Calculated properties

| formula | symmetry | case | functional | εzz (z normal to the (0001) plane) [%] |
|---|---|---|---|---|
| α-Si3N4 | P31c, trigonal | -2.25% biaxial strain in the (0001) plane | PBEsol | 1.403 |
| KNbSe2 | P6_3/mmc, hexagonal | -2% biaxial strain in the (0001) plane | PBE | 0.949 |
| ScVAs2 | R-3m, rhombohedral | +1.6% biaxial strain in the (0001) plane | PBEsol | -1.544 |
| MoSn3S8 | R-3m, rhombohedral | +1% biaxial strain in the (0001) plane | PBE | -0.398 |